DFT results

Compound  Space group  System  Method  Remark  Result
Li<sub>2</sub>Ga<sub>2</sub>Se<sub>3</sub>S  Cm, No. 8  biaxially strained by +2% in the (001) plane, cell otherwise fixed  PET-MAD-S 1.6 (machine-learned potential)  -  strain energy per atom 4.169 meV atom⁻¹; mean in-plane normal stress in the tension-positive convention 1.438 GPa
PdSeS  P2<sub>1</sub>/c, No. 14  shear strain of +1.5% between the [010] and [100] directions  PBEsol  -  strain energy per atom 0.069 meV atom⁻¹; shear component of the stress tensor 0.074 GPa
SrSc2HfO6  Imm2  +1.5% biaxial strain in the (001) plane, other dimensions held  MACE-MPA-0+D3(BJ) (machine-learned potential)  -  strain energy per atom 4.823 meV atom⁻¹; mean in-plane normal stress in the tension-positive convention 3.889 GPa
Li<sub>2</sub>Cr<sub>3</sub>TeO<sub>8</sub>  R-3m, No. 166  (10-10)-plane biaxial strain: +2.25%  PET-OMat-S (machine-learned potential)  -  strain energy per atom 7.999 meV atom⁻¹; mean in-plane normal stress in the tension-positive convention 4.933 GPa
zirconium titanate (ZrTiO<sub>4</sub>)  P2/c, No. 13  (010)-plane biaxial strain: +1%  PBEsol  -  strain energy per atom 1.293 meV atom⁻¹; mean in-plane normal stress in the tension-positive convention 1.829 GPa
monoclinic barium bismuth oxide  C2/m, No. 12  (100)-plane biaxial strain: +1%  r²SCAN+D4  -  strain energy per atom 2.392 meV atom⁻¹; mean in-plane normal stress in the tension-positive convention 2.542 GPa
Cd<sub>6</sub>TeS<sub>3</sub>Se<sub>2</sub>  Cm, No. 8  (001)-plane biaxial strain: -0.5%  PBE  -  strain energy per atom 0.278 meV atom⁻¹; mean in-plane normal stress in the tension-positive convention -0.310 GPa
La<sub>2</sub>Zn<sub>17</sub>  R-3m, No. 166  +1.5% strain applied along the [1-100] axis  PET-OMat-S (machine-learned potential)  -  strain energy per atom 1.239 meV atom⁻¹; σ (uniaxial, tension positive) 1.533 GPa
Fe2CoPd  Cmmm  +1% biaxial strain in the (010) plane  PET-OMat-S (machine-learned potential)  -  strain energy per atom 0.641 meV atom⁻¹; mean in-plane normal stress in the tension-positive convention 0.798 GPa
Zn<sub>8</sub>S<sub>7</sub>Te  P3m1, No. 156  +2.4% strain applied along the [11-20] axis  MACE-MPA-0 (machine-learned potential)  -  strain energy per atom 2.673 meV atom⁻¹; σ (uniaxial, tension positive) 1.674 GPa
Sr2ZrTiO6  Fm-3m  -3% uniaxial strain along [001], other dimensions held  rigid-ion Morse (force field)  -  strain energy per atom 12.20 meV atom⁻¹; σ (uniaxial, tension positive) -10.55 GPa
WMoS<sub>4</sub>  -  two-dimensional crystal, strained -1% along both in-plane axes  PBE  -  strain energy per atom 3.403 meV atom⁻¹; mean in-plane stress (σ<sub>xx</sub> + σ<sub>yy</sub>)/2 (negative in compression) -1.765 N/m
Sc6InN7  Immm  -3% uniaxial strain along [010]  PBE  -  strain energy per atom 11.31 meV atom⁻¹; σ (uniaxial, tension positive) -10.64 GPa
Cs<sub>2</sub>LiInCl<sub>6</sub>  P4/mmm, No. 123  +1.2% strain applied along the [110] axis  PBEsol  -  strain energy per atom 0.450 meV atom⁻¹; σ (uniaxial, tension positive) 0.465 GPa
Pb<sub>4</sub>Zn<sub>2</sub>SeTe<sub>5</sub>  Pm, No. 6  (010)-plane biaxial strain: -1.6%  PBE  -  strain energy per atom 2.425 meV atom⁻¹; mean in-plane normal stress in the tension-positive convention -0.667 GPa
Zn<sub>2</sub>ZrTiO<sub>6</sub>  C2/m, No. 12  (001)-plane biaxial strain: -1%  PET-OMat-S (machine-learned potential)  -  strain energy per atom 1.773 meV atom⁻¹; mean in-plane normal stress in the tension-positive convention -2.193 GPa
Ti<sub>2</sub>S<sub>3</sub>Se  -  two-dimensional crystal, uniaxial Δa/a<sub>0</sub> = -2%, with a the shortest lattice vector  MACE-MPA-0 (machine-learned potential)  -  strain energy per atom 2.716 meV atom⁻¹; uniaxial stress as force per unit width (positive for tension) -1.284 N/m
Sb<sub>4</sub>Se<sub>3</sub>SI<sub>4</sub>  Pm, No. 6  +2% strain applied along the [100] axis  PET-OMAD-S+D3(BJ) (machine-learned potential)  -  strain energy per atom 1.209 meV atom⁻¹; σ (uniaxial, tension positive) 0.704 GPa
KZnP  P6<sub>3</sub>/mmc, No. 194  biaxially strained by +2% in the (0001) plane, cell otherwise fixed  PBE+D4  -  strain energy per atom 8.648 meV atom⁻¹; mean in-plane normal stress in the tension-positive convention 2.704 GPa
ScCu<sub>3</sub>In<sub>2</sub>O<sub>6</sub>  C2/m, No. 12  (001)-plane biaxial strain: +1.6%  PET-OMat-S (machine-learned potential)  -  strain energy per atom 3.841 meV atom⁻¹; mean in-plane normal stress in the tension-positive convention 2.712 GPa
titanium orthosilicate (TiSiO<sub>4</sub>)  F-43m, No. 216  shear strain of +1.2% between the [110] and [001] directions  r2SCAN  doubtful: it includes the strain energy of another functional's geometry  strain energy per atom 0.376 meV atom⁻¹
Ge<sub>2</sub>SiN<sub>4</sub>  Cc, No. 9  (010)-plane biaxial strain: -4.5%  SevenNet-0 (machine-learned potential)  -  strain energy per atom 59.83 meV atom⁻¹; mean in-plane normal stress in the tension-positive convention -20.50 GPa
Si2SnGe  P31m  -3% biaxial strain in the (0001) plane, other dimensions held  GFN1-xTB (tight binding)  -  strain energy per atom 26.67 meV atom⁻¹; mean in-plane normal stress in the tension-positive convention -6.140 GPa
Cs2Cd2Cl3Br3  P-6m2  +2% biaxial strain in the (10-10) plane  PBE  -  strain energy per atom 1.730 meV atom⁻¹; mean in-plane normal stress in the tension-positive convention 0.474 GPa